crystal & symmetry & method & formation energy from the elements [eV atom⁻¹] \\
\hline
Al3MoO6 & R3 & r2SCAN+U & -2.96 \\